| Crystal | Space group | System | Theory | Remark | Seebeck coefficient at 600 K (doping 1e+18 per cm³) [μV/K] | Seebeck coefficient at 600 K (doping 1e+19 per cm³) [μV/K] | Seebeck coefficient at 600 K (doping 1e+20 per cm³) [μV/K] | Seebeck coefficient at 600 K (doping 1e+21 per cm³) [μV/K] |
|---|---|---|---|---|---|---|---|---|
| HfZr2Pt4Sb4 | I-42m | holes | r²SCAN + spin-orbit coupling | The undoped crystal's own electrons and holes change the coefficient by 10 μV/K or more up to 10¹⁸ per cm³ at 900 K, and the second set's often at heavier doping and lower temperature too. Those values hang on the gap, and on giving electrons and holes the same relaxation time. HSE06 gives these bands a gap of 1.15 eV | 654 | 456 | 268 | 109 |